{"compound": "polar o-phase (Pca21) Hf0.5Zr0.5O2 (111) layer between two grounded Ir (111) contacts", "system": "6 cation planes thick, ordered alloy, fcc Ir strained to fit the film, abrupt single-domain model, polarization counted from cubic fluorite, polarized from bottom to top, with one O vacancy in the outermost layer at the top interface, one per 45 Å², neutral cell", "method": "LDA on r2SCAN+rVV10 geometries", "remark": "not checked against measurements", "vacancy creation energy referred to O2 at 0 K, with no correction [eV]": 3.58}
{"compound": "rutile (titanium(IV) oxide)", "system": "titanium-site ruthenium, charge +3, spin 1/2, about Cs symmetry, nucleus: O with 1 Ru at 1.84 Å and 2 Ti at 2.11 to 2.14 Å, 1.84 Å from the atom with the most spin, mean of 4 alike", "method": "DFT-HSE06", "a_iso(¹⁷O) [MHz]": -1.86, "uniaxial hyperfine constant b of the oxygen-17 nucleus (A∥ = a + 2b) [MHz]": -16.9, "¹⁷O quadrupole coupling constant [MHz]": -4.00, "electric field gradient asymmetry parameter": 0.54, "spin-up minus spin-down electron count in the atom's Voronoi cell [electrons]": 0.050, "spin-up minus spin-down p occupation in the atom's PAW sphere [electrons]": 0.035}
{"compound": "GaP (F-43m) with 6.25% of the P atoms replaced by C (1.5×10²¹ cm⁻³)", "system": "periodic dopants in charge state q = 0, undoped lattice parameters from r2SCAN, w/o SOC", "method": "TASK on r2SCAN geometries", "remark": "not checked against measurements", "folding-corrected band slope dE/dk at the Fermi surface relative to the undoped band's": 0.97, "spectral weight retained by the unfolded band at EF [%]": 98, "C contribution to the band at the Fermi level [%]": 4.0, "projected weight of the undoped band on the atom to be replaced, at the Fermi surface [%]": 4.6}
{"compound": "clean Cu(100) surface", "system": "Si atom (in ClH2Si; bonded to 2 H and Cl, and to 4 Cu of the surface) of the adsorbed product of the step SiH2Cl2 → SiH2Cl* + Cl*, at a coverage of 0.99/nm²", "method": "PBEsol ΔSCF on r2SCAN+rVV10 geometries", "remark": "not checked against measurements; the product may have lower forms", "Si 2p3/2 CLS (reference: Si bonded to 2 H and 2 Cl in SiH2Cl2 gas, adsorbate-free surface WF added) [eV]": -3.52}
{"compound": "reaction CH3OH* → CH2OH* + H* on Rh(111) precovered with 1.3 hfac per nm²", "system": "1.57 nm² cell, hfac: hexafluoroacetylacetonate", "method": "harmonic transition-state theory on r2SCAN+rVV10//rev-vdW-DF2", "remark": "the same calculation in rev-vdW-DF2 missed its lab check on clean surfaces' barriers; any barrier to entering the layer is left out; the slab's lower magnetic state isn't used", "log₁₀ of the reaction probability per gas-surface collision at 300 °C, without blocking by the layer": 0.0}
{"compound": "α-quartz SiO2", "space_group": "P3221", "system": "Zr on Si's site next to interstitial F, charge 0, spin 1/2, about C1 symmetry, nucleus: Si with 4 O at 1.61 to 1.63 Å, 3.53 Å from the atom with the most spin", "method": "PBEsol on HSE06 geometries", "remark": "the isotropic part lacks core polarization", "A_iso(²⁹Si) [MHz]": -0.05, "anisotropic HF interaction constant b for ²⁹Si (defined by A∥ = a + 2b) [MHz]": -0.35}
{"compound": "tetragonal hafnium(IV) silicate", "space_group": "I4_1/amd", "system": "hafnium-site scandium, charge +1, spin 1, about C1 symmetry, nucleus: Si with 4 O at 1.60 to 1.71 Å, 1.71 Å from the atom with the most spin", "method": "DFT-HSE06", "remark": "a lower, rearranged state exists", "spin-up minus spin-down electron count in the atom's Voronoi cell [electrons]": -0.012, "spin-up minus spin-down s occupation in the atom's PAW sphere [electrons]": -0.003, "spin-up minus spin-down p occupation in the atom's PAW sphere [electrons]": -0.010, "atomic d spin population ρd (PAW sphere) [electrons]": -0.002}
{"compound": "N2H4 adsorbed on hydroxylated monoclinic HfO2(001), with 7.6 bridging OH per nm²", "system": "coverage 0.95 per nm², intact", "method": "HSE06-D3//r2SCAN+rVV10", "remark": "not checked against measurements", "adsorption energy, negative when adsorption is favourable [eV]": -1.36}